DFT results

* SnPtSe<sub>4</sub> (C2/m, No. 12), ultrathin sheet, 2 layers: LDA ionization potential 5.56 eV
* Al4TeSeS2 (P3m1, No. 156), Sn on the Al site (site 3 of 4), 1 in every 16 substituted: PBE+D3(BJ) (remark: doubtful) total spin magnetic moment of the cell 0.095 μB, maximum spin magnetic moment on a single atom 0.010 μB
* rock-salt ScN, (001)-oriented surface, 11.3 Å film: WC E<sub>surf</sub> 1.35 J/m²
* Hg<sub>2</sub>ZnTe<sub>3</sub> (P1, No. 1), neutral Zn vacancy defect (site 1 of 2), 24-atom cell, from the pure elements: r2SCAN+SOC (remark: doubtful: it includes the strain energy of another functional's geometry) E<sub>form</sub> 1.89 eV
* ordered W<sub>0.5</sub>Mo<sub>0.5</sub>Se<sub>2</sub> (Pmma, No. 51), ultrathin sheet, 3 layers: r²SCAN conduction band minimum below the vacuum level 4.02 eV
* FeNiB2 (Amm2), (010) surface, 7.1 Å film: CHGNet 0.3.0 (machine-learned potential) E<sub>surf</sub> 1.56 J/m²
* HfO<sub>2</sub> (Pbca, No. 61), (001)-oriented surface, 5.1 Å film: PBE0@PBE calculated electronic band gap 5.71 eV; vs experimental value: bulk HfO2 (phase not stated): band gap = 5.8 eV (approximate)
* crocoite (PbCrO<sub>4</sub>), (001)-oriented surface, 6.9 Å film: AM05 (remark: doubtful: it includes the strain energy of another functional's geometry) E<sub>surf</sub> 0.18 J/m²
* Nb<sub>2</sub>W<sub>2</sub>S<sub>5</sub>Se<sub>3</sub> (P3m1, No. 156), P-on-S substitution (site 1 of 5), 1 in 15: PBE+D3(BJ) substitutional energy 1.95 eV
* A15 Zr3Sn (Pm-3n), neutral Zr-on-Sn antisite, 32-atom cell: PBEsol average outward displacement of the defect's nearest neighbors -0.029 angstrom, largest displacement magnitude among host-lattice atoms 0.050 angstrom
* InAlSbP (Cm, No. 8): PET-OMat-S+D3(BJ) (machine-learned potential) ΔE<sub>f</sub> -0.18 eV per atom
* TiTaCN (R3m): PBEsol calculated electronic band gap 0.00 eV